transition-state theory on PBE0-D3(BJ) run on gas-phase reaction Zn(iPr)2 → ZnH(iPr) + propene (remark: not checked against measurements) finished: log10 of the first-order rate coefficient at the high-pressure limit, in s⁻¹, at 200 °C = -7.0, log10 of the first-order rate coefficient at the high-pressure limit, in s⁻¹, at 300 °C = -3.4, log10 of the first-order rate coefficient at the high-pressure limit, in s⁻¹, at 400 °C = -0.9
r²SCAN on r²SCAN+rVV10 geometries run on (2×2)-O_hcp/Ru(0001) at θ_O = 0.25, Hf atom (bonded to 3 N and 5 C, and to O of the surface) of intact adsorbed HfCp(NMe2)3, coverage 0.99 per nm² finished: Bader atomic charge q(Hf) in the electronic ground state = 2.34 e, final-state partial charge on Hf from Bader analysis, including the charge of the core hole = 2.25 e, gain in QTAIM electron population of the adsorbate due to the core hole (exaggerates the charge transfer) = 0.73
scalar-relativistic ωB97M-V run on single gas-phase pair of neutral P and Br atoms, lowest electronic state found, classical scattering by the repulsive part of the potential, by centre-of-mass energy (remark: not checked against measurements) finished: elastic momentum-transfer cross section Q_m at 100 eV = 3.76 Å², elastic momentum-transfer cross section Q_m at 300 eV = 2.14 Å², elastic momentum-transfer cross section Q_m at 1000 eV = 1.05 Å², elastic momentum-transfer cross section Q_m at 3000 eV = 0.491 Å²
r²SCAN+rVV10 run on a free-standing (001) film of 6 cation layers cut from tetragonal (P42/nmc) HfO2, indexed on a 3.6 × 3.6 × 5.2 Å cell, with 2 H2O taken up on each face per 25 Å² cell (remark: not checked against measurements; the film left that phase as it relaxed, and what it became depends on the search; sensitive to the arrangement of H) finished: average net cation charge from Bader analysis in cation layer 1, counted from the termination with the higher vacuum level = 2.65 e, average net cation charge from Bader analysis in cation layer 2, counted from the termination with the higher vacuum level = 2.65 e, average net cation charge from Bader analysis in cation layer 3, counted from the termination with the higher vacuum level = 2.65 e, average net cation charge from Bader analysis in cation layer 4, counted from the termination with the higher vacuum level = 2.65 e, average net cation charge from Bader analysis in cation layer 5, counted from the termination with the higher vacuum level = 2.65 e, average net cation charge from Bader analysis in cation layer 6, counted from the termination with the higher vacuum level = 2.64 e
ωB97M-V//ωB97X-D3(BJ) run on homolytic cleavage of the Au–I bond in gaseous AuI (remark: not checked against measurements; includes a large, rough spin-orbit shift) finished: bond dissociation energy at 0 K = 2.24 eV
r²SCAN+rVV10 run on bare TiN(100), inhibitor layer of hexafluoroacetylacetone (enol) (bound by Hhfac → C5HO2F6* + ½ H2), 1.78 nm² cell (remark: this method missed its lab check on layers' densities and losses; its electronic state is in doubt; the full layer is bonded otherwise than a lone molecule) finished: reaction energy per added molecule from 2.8 to 3.4 per nm² = -0.37 eV
LAK on r²SCAN geometries run on amorphous mixed oxide of indium, gallium and zinc in the atomic proportions 4:2:3, O atom (bonded to 1 In and 2 Ga at 1.84 to 2.23 Å), defect-free, quenched sample 4 (remark: such values missed their lab check; a learned potential made the glass; the sign means little, as η is near 1) finished: oxygen-17 quadrupolar coupling C_Q = -4.90 MHz
r²SCAN molecular dynamics run on Si (elemental silicon) (No. 227), Si PKA, bonded to 4 Si, 144-atom cell at 0 K, kicked along [0.69 1 -0.38], 54° from pointing at a bonded neighbour, on a line that passes 1.2 Å from the Si atom 4.3 Å ahead finished: maximum PKA displacement at a recoil energy of 6.91 eV = 2.18 Å, maximum PKA displacement at a recoil energy of 8.29 eV = 2.55 Å, maximum PKA displacement at a recoil energy of 9.95 eV = 3.02 Å, maximum PKA displacement at a recoil energy of 10.9 eV = 3.34 Å, maximum PKA displacement at a recoil energy of 11.9 eV = 5.02 Å
HSE06 ΔSCF on r²SCAN geometries run on B1 magnesia, C_{O}, charge +4, atom: C with 3 O at 1.47 Å and 4 Mg at 2.14 to 2.24 Å, part of the defect (remark: such values missed their lab check) finished: C 1s core-level binding energy shift relative to substitutional C on the O site in charge state -2 = 12.87 eV
scalar-relativistic Hartree-Fock run on single gas-phase pair of neutral Be and Pd atoms, lowest electronic state found, relative to the separate atoms (remark: not checked against measurements) finished: interaction potential at an internuclear distance of 1.5 Å = 1.281 eV, interaction potential at an internuclear distance of 1.6 Å = 0.236 eV
r²SCAN+rVV10 run on perovskite-type SrHfO3 in which calcium replaces 2 of the strontium atoms in 8 formula units, one quasi-random cell, stress-free (remark: not checked against measurements) finished: energy with respect to 0.75 SrHfO3 + 0.25 CaHfO3 in their perovskite phases = 41.6 meV per formula unit
ωB97M-V/SMD//B3LYP-D4 run on the aqueous oxidation of the Si-Si bond of SiH2(OH)-SiH2CH3 (a cluster model of carbon-doped silicon) by HO2⁻, 3 further explicit waters, etchant at 1 mol/L, multistep oxidation (remark: this method missed its lab check) finished: gas-phase electronic energy component of the Gibbs free energy of activation at 25 °C = 21.5 kJ mol⁻¹, continuum solvation component of the Gibbs free energy barrier at 25 °C = 9.8 kJ mol⁻¹, ZPE contribution to ΔG‡ at 25 °C = -1.5 kJ mol⁻¹, ΔH‡_thermal (25 °C, excl. ZPE) = -2.3 kJ mol⁻¹, entropy correction (-TΔS) to the Gibbs activation energy at 25 °C = 8.2 kJ mol⁻¹
r²SCAN-D4//ωB97X-D3(BJ) run on BCl2BCl⁻ + Cl dissociation channel of electron attachment to an isolated B2Cl4 molecule, parent molecule: diboron tetrachloride (remark: not checked against measurements; a ground state's spin is unsure) finished: E_th (thermochemical, 0 K) = 3.29 eV
PBEsol ΔSCF on HSE06 geometries run on SiO2/Si(001) structure after nitridation, Si atom (bonded to 1 F at 1.66 Å, 1 N at 1.73 Å and 2 Si at 2.33 to 2.37 Å; bonded to the added F; 1.3 Å into the Si from the interface) at a regular Si-Si bond with added 2 F (charge 0; 1.3 Å into the Si from the interface) in a stack (remark: atoms' shifts narrowly missed their lab check; one small model of the interface; the frozen core made Si's shifts 12% too large in test molecules) finished: ΔE_B(Si 2p) relative to the same atom in the defect-free system = 0.96 eV, Si 2p initial-state shift referenced to the same atom without the defect = 0.61 eV, final-state term of ΔE_B(Si 2p) relative to the same atom in the defect-free model = 0.35 eV
HSE06 on r²SCAN geometries run on amorphous In-Ga-Zn oxide (In:Ga:Zn = 1:1:4), O atom (bonded to 2 Ga and 1 Zn; 3.14 Å from the defect) at an O vacancy holding two H (charge +2; as one H on metal and a hydroxyl; the missing O was bonded to 1 In and 3 Zn; nearest metals Zn at 1.9 Å, Zn at 2.0 Å, Zn at 2.4 Å, In at 2.6 Å and Ga at 3.1 Å) (remark: such values missed their lab check; a learned potential made the glass) finished: oxygen-17 quadrupolar coupling C_Q = 5.74 MHz
r2SCAN run on HfSi2 (Cmcm), Hf on Si's site paired with one Si vacancy (remark: not checked against measurements) finished: complex binding energy (energy cost of separating the pair) for Si vacancy and Hf on Si's site = -0.02 eV
r2SCAN run on amorphous In-Ga-Zn oxide (In:Ga:Zn = 5:1:3), In atom (with a share of the trapped electrons; neighbours O at 2.22, 2.22, 2.24 and 2.24 Å; nearest metal In at 2.75 Å; 3.97 Å from the defect) at interstitial H (charge -1; as a hydroxyl; nearest metals Zn at 2.6 Å, In at 2.6 Å, Zn at 3.0 Å, In at 3.0 Å and In at 3.2 Å) (remark: a learned potential made the glass; it may ionize in a larger cell; metals trap two of the electrons, and in HSE06 such forms are almost never as stable as charge +1; includes a lasting rearrangement of the glass) finished: number of s electrons gained within the atom's sphere on introducing the defect = 0.15
B3LYP-D4/C-PCM run on intermediate in the aqueous cleavage of the Ge-Si bond of GeH2(SiH3)-SiH3 (a cluster model of SiGe) by water (helped by NH3), 3 further explicit waters, etchant at 1 mol/L, direct path with no adduct; at this point: with the bond broken and a new group on the center finished: Ge-Si bond distance (bond to the leaving group) = 4.274 Å, new-bond length d(Ge–O) = 1.837 Å, angle θ between the newly formed bond and the bond to the leaving group (LG) = 45 degrees
r²SCAN-D4//ωB97X-D3(BJ) run on gas-phase ion-pair formation e⁻ + Zr(NMe2)2(OH) → Zr(NMe2)2⁺ + OH⁻ + e⁻ (remark: not checked against measurements) finished: E_th (thermochemical, 0 K) = 9.32 eV
r²SCAN+rVV10 run on wurtzite Al0.75Sc0.25N alloyed with Y at 16.7% of the cation sites, (0001) film at 0% biaxial strain, one quasi-random Al28Sc12Y8N48 cell finished: effective coordination of N atoms = 3.6, average bond length l_av of N = 1.972 Å
PBEsol run on (Zn, W) co-doped anatase TiO2 (1 Zn_Ti + 1 W_Ti in 8 f.u.), lowest arrangement found, stress-free, space group P-42m (remark: not checked against measurements) finished: calculated bandgap energy = 2.17 eV
rev-vdW-DF2 run on bare m-WO3(001) surface, ordered monolayer of the sulfonic acid C4H10O3S (R-SO3H → RSO3* + H*, R = butyl, H* on a surface anion), 1.84 molecules per nm², 1 per cell (remark: this kind of calculation missed its lab check; protons moved, so the layer isn't quite the equation's product) finished: height of the monolayer's topmost atom above that of the uncoated surface, excluding hydrogen atoms = 1.9 Å
HSE06 on r²SCAN geometries run on silicon (space group Fd-3m) substitutionally doped with antimony to 3.9×10²⁰ atoms/cm³ (0.781 atomic percent), periodic array of neutral dopants, at the undoped r2SCAN lattice, no spin-orbit coupling (remark: this method missed its lab check) finished: optical effective mass m*_opt from rigidly filling the undoped host's conduction band with as many electrons = 0.333 m_e, unscreened ħω_p (undoped host, rigid bands, same electron concentration) = 1.27 eV
ωB97M-V//PBE0-D3(BJ) run on gas-phase reaction BH2(tBu) → BH + isobutane (remark: not checked against measurements) finished: ΔH_298K for the reaction = 346.2 kJ mol⁻¹, ΔG (298 K, 1 bar) = 307 kJ mol⁻¹, ΔG (500 K, 1 bar) = 281 kJ mol⁻¹, ΔG (700 K, 1 bar) = 255 kJ mol⁻¹